First-principles data

* TiVO4 in Cmmm, -2.4% (100) biaxial strain, out-of-plane dimension fixed: MACE-MPA-0 (machine-learned potential) energy difference ΔE with respect to the unstrained lattice 21.68 meV per atom, average in-plane stress (tensile positive) -14.49 GPa
* W2SSe3 in P2/m, +2% isotropic strain within the (001) plane: optB88-vdW energy difference ΔE with respect to the unstrained lattice 11.41 meV per atom, average in-plane stress (tensile positive) 4.278 GPa
* InTe in P63/mmc, -1.2% isotropic strain within the (0001) plane: PBE+D3(BJ) energy difference ΔE with respect to the unstrained lattice 2.210 meV per atom, average in-plane stress (tensile positive) -0.761 GPa
* MgZnTe2 in R3m, -1.5% uniaxial strain along [11-20]: MACE-MPA-0 (machine-learned potential) energy difference ΔE with respect to the unstrained lattice 1.049 meV per atom, uniaxial normal stress (compression negative) -0.701 GPa
* VFe2Co in P4/mmm, uniaxially strained by +1.5% along [100], zero transverse strain: MACE-MPA-0 (machine-learned potential) energy difference ΔE with respect to the unstrained lattice 1.964 meV per atom, uniaxial normal stress (compression negative) 3.500 GPa
* TiCo6Ge3Si3 in P3m1, -3% (0001) biaxial strain, out-of-plane dimension fixed: CHGNet 0.3.0 (machine-learned potential) energy difference ΔE with respect to the unstrained lattice 25.20 meV per atom, average in-plane stress (tensile positive) -12.03 GPa
* Nb5C6 in P63/mcm, +5.4% shear, axes [11-20] and [0001]: PET-OMat-S (machine-learned potential) energy difference ΔE with respect to the unstrained lattice 13.10 meV per atom, stress in shear 6.412 GPa
* MgZnSi2N4 in Pc, +2% isotropic strain within the (001) plane: PET-MAD-S 1.6+D3(BJ) (machine-learned potential) energy difference ΔE with respect to the unstrained lattice 8.868 meV per atom, average in-plane stress (tensile positive) 6.882 GPa